Calculated properties

According to DFT (LDA), InSe in I4/mmm, no. 139 (biaxially strained by +1% in the (001) plane) has an average volume per atom of 23.8 Å3/atom. According to DFT (r2SCAN), SrAu2ZnSn in F222, no. 22 (I-4m2 configuration) has an average volume per atom of 23.2 Å3/atom. At the DFT-PBEsol level, Pb3ZnSe4 in P-43m, no. 215 shows an average volume per atom of 34.0 Å3/atom. According to DFT-PBEsol, Mg7Sn in P-6m2, no. 187 has an average volume per atom of 22.5 Å3/atom.